First-principles data

- PtAg2Au (#123): LDA (remark: doubtful: the cell and its end members may not have kept one structure) mixing enthalpy with respect to Pm-3m PtAg3 and Pm-3m PtAu3 -35.51 meV per atom